Simulation summary

| Formula | Symmetry | System | expt. | Theory | Remark | Electron band mass [m0] |
|---|---|---|---|---|---|---|
| 2H-SnS2 | P-3m1 | -3% biaxial strain in the (0001) plane | - | r2SCAN+D3(BJ) | - | 0.42 |
| ordered Ga0.5Sc0.5N | R3m, No. 160 | cell parameters taken from GaAlN2 | - | DFT (PBE) | - | 0.26 |
| yttrium tantalum oxide YTaO4 | I-4m2, No. 119 | - | - | DFT (PBEsol) | doubtful | 0.48 |
| mercury beryllium sulfide HgBeS2 | R3m, No. 160 | - | - | DFT (PBEsol) | - | 0.14 |
| cubic BAs | - | under 3 GPa | - | GFN1-xTB (tight binding) | - | 0.35 |
| TiCoBi intermetallic | F-43m, No. 216 | - | - | DFT (PBEsol) | - | 2.04 |
| TiSiO4 | I-4m2 | - | - | DFT (PBE) | doubtful: the cell's symmetry or starting geometry may have kept it from a lower structure | 3.68 |
| Al2GaSbAs2 | I-4m2, No. 119 | - | - | DFT (PBEsol) | - | 0.07 |
| indium aluminum nitride InAl2N3 | I-4m2, No. 119 | biaxially strained by -1.5% in the (001) plane | - | GLLB-SC | - | 0.25 |
| MgZn3O4 | P-43m | - | - | PBE+D3(BJ) | - | 0.21 |
| zinc-blende BP | F-43m, No. 216 | - | electron mass = 0.67 m_e (zincblende, 300 K) | r2SCAN meta-GGA | - | 0.31 |
| Li4HCl3 | Pm-3m, No. 221 | - | - | DFT (PBEsol) | - | 0.51 |
| 6H-SiC | P63mc | +3% uniaxial strain along [0001] | unstrained SiC (6H, P63mc): electron mass = 0.61 m_e | GFN1-xTB (tight binding) | - | 0.63 |
| xenotime-type LuAsO4 | - | cell parameters taken from LuVO4 | - | DFT-LDA | - | 0.42 |
| magnesium calcium oxide MgCaO2 | R-3m, No. 166 | - | - | rSCAN | - | 0.73 |
| BaCO3 | R3m, No. 160 | under uniaxial strain of +1.5% in the [0001] direction | - | r2SCAN meta-GGA | - | 0.96 |
| calcium fluoride CaF2 | Fm-3m, No. 225 | - | - | TPSS | - | 0.56 |
| MgGeN2 | P3m1, No. 156 | - | - | DFT-LDA | doubtful: the gap is so narrow that the bands may be inverted | 0.11 |
| hexagonal La2O2S | P-3m1 | +1.6% biaxial strain in the (0001) plane | - | LAK | - | 1.00 |
| barium aluminum tantalum oxide Ba2AlTaO6 | Fm-3m, No. 225 | - | - | DFT (PBE) | - | 0.86 |
| ZnSiN2 | R3m | -1.5% biaxial strain in the (0001) plane | - | r2SCAN+D4 | - | 0.27 |
| NaCl-type SrTe | - | under 2 GPa | - | DFT (PBEsol) | - | 0.31 |
| rubidium silver bromide RbAg3Br4 | Pm-3m, No. 221 | - | - | DFT (PBEsol) | - | 0.20 |
| InBN2 | P-4m2 | - | - | AM05 | - | 0.17 |
| gallium aluminum nitride GaAl2N3 | I4/mmm, No. 139 | under uniaxial strain of +3% in the [100] direction | - | revTPSS | - | 0.35 |
| NaNCO | R3m, No. 160 | (0001) biaxial strain, ε_∥ = +1.5%, ε_⊥ = 0 | - | r2SCAN meta-GGA | - | 0.64 |
| ordered Sn0.5Si0.5O2 | I-4, No. 82 | - | - | DFT-LDA | - | 0.56 |
| NaCl-type SrS | - | biaxially strained by +0.75% in the (001) plane | - | DFT (PBEsol) | doubtful | 0.41 |
| strontium zinc nitride Sr2ZnN2 | I4/mmm, No. 139 | biaxially strained by +0.75% in the (001) plane | - | vdW-DF-C09 | - | 0.33 |
| yttrium scandium aluminum nitride YScAlN3 | P3m1, No. 156 | - | - | DFT (PBEsol) | doubtful: the gap is so narrow that the bands may be inverted | 0.27 |
| AlGaN2 | R-3m | - | - | r2SCAN meta-GGA | - | 0.33 |
| zinc-blende AlP | F-43m, No. 216 | under 8 GPa | - | DFT (PBEsol) | - | 0.30 |